{"formula": "tetragonal manganic fluoride", "sg": "#136", "xc": "r2SCAN+U", "mn* parallel to the (001) plane [mₑ]": 4.9}